First-principles data

Q: What does r2SCAN give for rhombohedral SrCaRhGa(11-20) (R3m) (10.6 Å film)?
A: The work function is 3.0 eV.

Task: estimate the r2SCAN result for tetragonal Ti5Co3Al2(1 1 0) (P4/mmm) (6.1 Å film) (remark: doubtful).
Answer: magnetic moment 0.2 μB/atom

Task: estimate the PBEsol result for a F-on-C substitution in tetragonal CrHfCN (P4/mmm) (1 in 8).
Answer: density of states within about 0.4 eV of the Fermi level 0.350 states/eV per atom and net spin moment of the cell 0.003 μB

Q: What does HSE06 give for a (001)-oriented film of NbV2Ga2 (about 10 Å thick ({110} on the underlying tetragonal axes), with Ta for the outermost V) (remark: doubtful: the cells may be in different spin or electronic states, so their differences needn't come from the stated change)?
A: The density of states within about 0.2 eV of the Fermi level is 0.543 states/eV per atom.

Q: What does rVV10 give for neutral antisite W on the Ti sublattice in trigonal W2TiMoS8 (P3m1) (48-atom cell)?
A: The density of states within about 0.4 eV of the Fermi level is 0.185 states/eV per atom.

Task: estimate the SevenNet-0+D3(BJ) (machine-learned potential) result for the (0 0 1) surface plane of monoclinic GeO2 (germanium oxide) (C2/m) (10.5 Å film).
Answer: surface energy 0.7 J/m2

Q: What does HSE03 give for orthorhombic Ba2AuCu(0 1 0) (Amm2) (11.3 Å film)?
A: The calculated band gap is 0.0 eV.

Task: estimate the r2SCAN result for a neutral Bi-on-Au antisite in CaAuBi2 (P4/nmm) (32-atom cell).
Answer: mean outward shift of the defect site's first shell of neighbours 0.070 Å and largest shift of a host atom 0.277 Å

Task: estimate the PBEsol result for tetragonal In3Sn(1 0 0) (I4/mmm) (7.0 Å film).
Answer: surface energy 0.5 J/m2

Q: What does r2SCAN give for a neutral Zr-on-Sr antisite in Sr2ZrSnO6 (C2/m) (30-atom cell, from the pure elements)?
A: The formation energy is 2.4 eV.

Q: What does r2SCAN give for an isolated sheet of tetragonal VPO5 (vanadium oxyphosphate) (P4/nmm) (1 layer)?
A: The ionization potential is 8.0 eV.

Q: What does HSE06 give for an Ir-on-Ti substitution in 1T-titanium(IV) telluride (P-3m1) (1 in 9)?
A: The density of states within about 0.4 eV of the Fermi level is 0.212 states/eV per atom.

Task: estimate the PBEsol result for the (010) surface of Ca2NiWO6 (P21/c) (8.3 Å film).
Answer: magnetic moment 0.2 μB/atom

Task: estimate the TASK result for a Ga-on-Si substitution in tetragonal GdRu2Si2 (I4/mmm) (25% Ga).
Answer: density of states within about 0.4 eV of the Fermi level 0.442 states/eV per atom, spin polarisation near the Fermi level 3.67 %, net spin moment of the cell 14.73 μB and largest spin moment on one atom 6.860 μB

Q: What does LDA give for an isolated sheet of rhombohedral TiF (titanium(I) fluoride) (R-3m) (4 layers)?
A: The work function is 4.8 eV.

Q: What does BLYP give for orthorhombic Ti2Nb2NiCu3 (Pmm2)?
A: The density of states within about 0.4 eV of the Fermi level is 0.677 states/eV per atom.

Q: What does LAK give for a Bi-on-Se substitution (site 2 of 2) in trigonal RbSe (P31m) (1 in 18) (remark: doubtful: it includes the strain energy of another functional's geometry)?
A: The substitution energy is 2.1 eV.

Q: What does WC give for the (001) surface of KLiO (Cmce) (9.6 Å film)?
A: The ionization potential is 3.8 eV.

Q: What does r2SCAN give for the (11-20) surface of SrRhO6I (P312) (5.2 Å film)?
A: The electron affinity is 4.7 eV.

Q: What does HSE06 give for tetragonal RhNi3 (I4/mmm)?
A: The calculated band gap is 0.0 eV.

Q: What does r2SCAN give for a neutral B interstitial in Zr6CoAs2 (P31m) (27-atom cell, from the pure elements)?
A: The formation energy is 0.0 eV.

Q: What does HSE06 give for orthorhombic Rh2Sn(1 1 0) (Pnma) (10.0 Å film)?
A: The work function is 4.3 eV.

Task: estimate the r2SCAN result for a neutral Al self-interstitial in tetragonal Ba2MgZn3Al4 (P-4m2) (30-atom cell, from the pure elements).
Answer: formation energy 0.2 eV

Q: What does r2SCAN give for neutral antisite Cu on the Te sublattice (next to 3 Ag, 2 Sn and 1 Te) in monoclinic AgCuSnTe3 (P2_1/m) (24-atom cell)?
A: The mean outward shift of the defect site's first shell of neighbours is -0.256 Å.